Calculated properties

monoclinic hafnium oxide (P2₁/c, #14), defect pair of Al substituting for Hf and Nb substituting for Hf, charge +1, spin 1/2, about C1 symmetry, nucleus: Al with 6 O at 1.84 to 2.09 Å, part of the defect, 2.07 Å from the atom with the most spin | DD-PBE0 on HSE06 geometries (remark: a lower, rearranged state exists; the isotropic part lacks core polarization) | ²⁷Al isotropic hyperfine coupling constant: -16.4 MHz | b(²⁷Al) = (A_∥ − A_iso)/2: 0.86 MHz